First-principles data

compound	space group	case	theory	remark	zero-phonon line for hole capture in charge state 0 [eV]	relaxation energy E_rel (hole capture, initial charge 0) [eV]	mean energy of the phonons coupled to hole capture by a centre of charge 0 [meV]	lower limit of the Huang-Rhys parameter for hole capture at q = 0	ΔEb (classical, nonradiative hole capture, q = 0) [eV]	luminescence peak if a centre of charge 0 captures a hole radiatively [eV]
Bi₂SiO₅	Cmc2₁, #36	fluorine replacing oxygen, site 8b at 0.25 0.49 0.22	r²SCAN with HSE06 band edges	-	3.59	1.32	42	31.8	0.98	2.27
Ba₂CaWO₆	I4/m, #87	lanthanum replacing barium	r²SCAN with HSE06 band edges	further charges may be stable	3.71	0.90	76	11.9	2.21	2.82